{"formula": "Rh3Cd2In", "sg": "P4/mmm, tetragonal", "xc": "LDA", "N(E) within ~0.2 eV of EF [states/eV per atom]": 0.466}
{"formula": "UFe2Si2", "sg": "I4/mmm, tetragonal", "case": "+2.25% equibiaxial strain in (001)", "xc": "r²SCAN", "remark": "doubtful", "N(E) within ~0.2 eV of EF [states/eV per atom]": 0.615, "spin polarization near EF [%]": -35.91, "largest single-site spin moment (m_max) [Bohr magnetons]": 2.489, "E_strained − E_unstrained [meV atom⁻¹]": 12.29, "avg. in-plane stress (+ = tension) [GPa]": 4.449}
{"formula": "RaCr2Bi2", "sg": "I4/mmm, tetragonal", "case": "at a pressure of 2 GPa", "xc": "TM", "N(E) within ~0.2 eV of EF [states/eV per atom]": 0.562, "largest single-site spin moment (m_max) [Bohr magnetons]": 3.691}
{"formula": "ZrNbI6", "sg": "P-31m, trigonal", "xc": "mTASK", "remark": "doubtful: a missing or small moment may come from starting with too little spin, or none", "N(E) within ~0.2 eV of EF [states/eV per atom]": 1.044}
{"formula": "Mg2AlSi2", "sg": "Immm", "case": "+0.8% uniaxial strain along [010]", "xc": "LDA", "N(E) within ~0.2 eV of EF [states/eV per atom]": 0.324, "E_strained − E_unstrained [meV atom⁻¹]": 0.738, "uniaxial stress σ (positive in tension) [GPa]": 1.423}
{"formula": "YCoGe2", "sg": "Cmcm", "xc": "LDA", "N(E) within ~0.2 eV of EF [states/eV per atom]": 0.490}
{"formula": "WCu3", "sg": "Fm-3m, cubic", "xc": "HSE", "N(E) within ~0.2 eV of EF [states/eV per atom]": 0.438, "Fermi velocity averaged over the Fermi surface [10⁵ m/s]": 4.926}
{"formula": "ordered Sn0.6Ge0.1Si0.3", "sg": "R3m, rhombohedral", "case": "under biaxial strain of +3% in the (0001) plane, other dimensions fixed", "xc": "GGA-PBEsol", "remark": "doubtful: the k-mesh, or the interpolation on it, may be too coarse", "N(E) within ~0.2 eV of EF [states/eV per atom]": 0.102}
{"formula": "Ta7In", "sg": "Cmmm, orthorhombic", "case": "at a pressure of 3 GPa", "xc": "LDA", "N(E) within ~0.2 eV of EF [states/eV per atom]": 0.782}
{"formula": "Ba2FeBiO6", "sg": "Fm-3m", "xc": "PBEsol+SOC", "remark": "not the ground state", "N(E) within ~0.2 eV of EF [states/eV per atom]": 0.234, "largest single-site spin moment (m_max) [Bohr magnetons]": 2.551, "maximum magnitude of the site-projected orbital moment [Bohr magnetons]": 0.027}
{"formula": "Y2ZrIr3", "sg": "P4/mmm, tetragonal", "xc": "r²SCAN", "N(E) within ~0.2 eV of EF [states/eV per atom]": 0.441}
{"formula": "CdSnO2", "sg": "I-42d, tetragonal", "case": "lattice fixed to that of CdZnO2", "xc": "GGA-PBEsol", "N(E) within ~0.2 eV of EF [states/eV per atom]": 0.264}
{"formula": "TiMoReS6", "sg": "Cm, monoclinic", "case": "uniaxially strained by +3.6% along [100], zero transverse strain", "xc": "rev-vdW-DF2", "N(E) within ~0.2 eV of EF [states/eV per atom]": 0.207, "E_strained − E_unstrained [meV atom⁻¹]": 3.810, "uniaxial stress σ (positive in tension) [GPa]": 1.993}
{"formula": "Pd3Au2Ga2", "sg": "C2/m, monoclinic", "case": "uniaxial strain ∥ [001]: -3%", "xc": "vdW-DF2", "remark": "doubtful: the cells may differ in a second way, such as a distortion that only some of them made, so their differences needn't come from the stated change", "N(E) within ~0.2 eV of EF [states/eV per atom]": 0.343}
{"formula": "PbCuPt2O6", "sg": "Cmmm, orthorhombic", "case": "lattice fixed to that of PbPdPt2O6", "xc": "mTASK", "remark": "doubtful: the average over energy may be far from the value at the Fermi level itself, and can even change the other way", "N(E) within ~0.2 eV of EF [states/eV per atom]": 0.577}
{"formula": "Zr4Ru2NiGa", "sg": "R-3m, rhombohedral", "xc": "r²SCAN", "N(E) within ~0.2 eV of EF [states/eV per atom]": 0.751}